Relaxed structures from a DFT study of the reaction H2O* + Cl* → HCl* + OH* on Mo(110) precovered with 5.3 Cl per nm²

They can include metastable forms and reference structures, such as a clean host or a free molecule. Learned potentials proposed many of the starting structures, and made any amorphous part.

A slab (Cl6Mo64), relaxed in rev-vdW-DF2 with the first 32 atoms held:
70
Lattice="10.9074 0 0 -3.6358 10.2836 0 0 0 22.5" pbc="T T F"
Mo 0 0 6
Mo 2.727 0 6
Mo 5.454 0 6
Mo 8.181 0 6
Mo -0.909 2.571 6
Mo 1.818 2.571 6
Mo 4.545 2.571 6
Mo 7.272 2.571 6
Mo -1.818 5.142 6
Mo 0.909 5.142 6
Mo 3.636 5.142 6
Mo 6.363 5.142 6
Mo -2.727 7.713 6
Mo 0 7.713 6
Mo 2.727 7.713 6
Mo 5.454 7.713 6
Mo 0.909 1.285 8.226
Mo 3.636 1.285 8.226
Mo 6.363 1.285 8.226
Mo 9.089 1.285 8.226
Mo 0 3.856 8.226
Mo 2.727 3.856 8.226
Mo 5.454 3.856 8.226
Mo 8.181 3.856 8.226
Mo -0.909 6.427 8.226
Mo 1.818 6.427 8.226
Mo 4.545 6.427 8.226
Mo 7.272 6.427 8.226
Mo -1.818 8.998 8.226
Mo 0.909 8.998 8.226
Mo 3.636 8.998 8.226
Mo 6.363 8.998 8.226
Mo 8.167 0.014 10.447
Mo 6.376 5.127 10.448
Mo 0.889 5.152 10.414
Mo -0.889 10.273 10.413
Mo 10.903 0.005 10.491
Mo -0.898 2.575 10.454
Mo 1.818 2.571 10.492
Mo 4.533 2.567 10.454
Mo 7.271 2.571 10.479
Mo 3.64 5.136 10.491
Mo 9.083 5.154 10.472
Mo -2.731 7.725 10.464
Mo 0 7.713 10.465
Mo 2.732 7.7 10.464
Mo 5.454 7.713 10.487
Mo 1.825 10.272 10.472
Mo 0.995 1.205 12.568
Mo 6.332 1.29 12.57
Mo 2.642 3.936 12.568
Mo 8.21 3.853 12.569
Mo -0.805 6.373 12.573
Mo 4.606 6.409 12.587
Mo 6.303 9.017 12.587
Mo 0.805 9.053 12.572
Mo 3.679 1.285 12.669
Mo 9.089 1.291 12.727
Mo 5.453 3.85 12.727
Mo -0.044 3.858 12.669
Mo 7.26 6.437 12.734
Mo 1.813 6.462 12.67
Mo -1.814 8.963 12.669
Mo 3.649 8.99 12.734
Cl 7.492 0.494 14.6
Cl -0.167 2.147 14.561
Cl 3.803 2.993 14.563
Cl 7.05 4.646 14.6
Cl 3.326 7.187 14.582
Cl 7.582 8.238 14.584
